Computed values

DFT-LDA predicts that Hf5CdSi4 in P1 (close pair) (remark: doubtful: it includes the strain energy of another functional's geometry) has an energy change ΔE on forming the pair from isolated defects of 1.595 eV.
hybrid DFT (HSE06) predicts that Hf3Fe2Cu in P4/mmm, tetragonal has a DOS within ~0.2 eV of EF of 0.378 states/eV per atom.